DFT results

water-solvated [Pt(C3H2O4)(OH)2(H2O)2] complex, octahedral, singlet, ligand bound by 2 carboxyl O; ligand, in any protonation state: malonate
functional: B3LYP-D4/C-PCM with no outer waters
d_min(Pt–O_carboxyl): 1.976 angstrom
longest Pt–O coordination bond length to a carboxyl donor atom: 2.036 angstrom
length of the shortest Pt–OH bond: 1.956 angstrom
d_max(Pt–OH): 1.981 angstrom
minimum Pt–O(H2O) bond distance: 2.069 angstrom
maximum Pt–O(water) bond length: 2.111 angstrom